HSE06 hybrid DFT gives a (100)-oriented Cs2CuAuCl6 surface [I4/mmm] (t_film = 14.2 Å) a surface energy of 0.1 J/m².
DFT (PBEsol) gives a (001)-oriented magnesium orthosilicate surface [Fddd] (t_film = 5.4 Å) a surface energy of 1.1 J/m².
HSE06 hybrid DFT predicts that a (11-20)-oriented MgZnIn surface [P-6m2] (t_film = 13.9 Å) (remark: doubtful: it includes the strain energy of another functional's geometry) has a surface energy of 0.6 J/m².
Measurements on ZnSe (F-43m) find a surface energy of 0.6 J/m² ((110) face, fracture energy, fracture experiments). HSE06 hybrid DFT gives a (11-20)-oriented zinc selenide surface [R3m] (t_film = 6.0 Å) a surface energy of 0.4 J/m².
r2SCAN meta-GGA gives the (110) surface of Ti5CN4 [I4/mmm] (6.3 Å film) a surface energy of 1.5 J/m².
BLYP gives the (001) surface of OsGa2 [Fddd] (4.3 Å film) (remark: doubtful: it includes the strain energy of another functional's geometry) a surface energy of 1.0 J/m².
HSE06 hybrid DFT predicts that a (100)-oriented HfMoN2 surface [Pnma] (t_film = 10.9 Å) (remark: doubtful: it includes the strain energy of another functional's geometry) has a surface energy of 3.3 J/m².
PET-OMAD-S (machine-learned potential) predicts that the (001) surface of SrMoO4 [P21/c] (10.5 Å film) has a surface energy of 0.3 J/m².
PET-OMat-S (machine-learned potential) gives a (100)-oriented FeIr2Rh surface [I4/mmm] (t_film = 7.6 Å) a surface energy of 2.7 J/m².
HSEsol gives a (110)-oriented ScAu surface [Pm-3m] (t_film = 14.2 Å) (remark: doubtful: it includes the strain energy of another functional's geometry) a surface energy of 1.3 J/m².
r2SCAN meta-GGA gives the (100) surface of CdZn4SSe4 [I-4m2] (4.0 Å film) a surface energy of 0.3 J/m².
HSE06 hybrid DFT predicts that a (100)-oriented Cd4AsSe2I surface [I-42m] (t_film = 9.3 Å) has a surface energy of 0.4 J/m².
r2SCAN meta-GGA predicts that the (001) surface of BaCuSn2 [Cmcm] (6.9 Å film) has a surface energy of 0.8 J/m².
PET-OMat-S (machine-learned potential) predicts that a (11-20)-oriented ThCd2 surface [P6/mmm] (t_film = 12.5 Å) has a surface energy of 0.9 J/m².
DFT (PBEsol) gives a (11-20)-oriented Ba2MgAu surface [R3m] (t_film = 9.5 Å) a surface energy of 0.5 J/m².
DFT (PBEsol) predicts that a (101)-oriented Ta5WRu4 surface [P4/mmm] (t_film = 9.4 Å) has a surface energy of 3.1 J/m².